Computed values

Mg<sub>2</sub>Pb<sub>3</sub>S<sub>3</sub>Se<sub>2</sub> in R-3m, no. 166
functional: HSE
calculated smallest direct gap: 1.392 eV

Li<sub>2</sub>SnS<sub>2</sub>Se in Cmc2<sub>1</sub>, no. 36
functional: LAK
volume: 23.9 Å³ per atom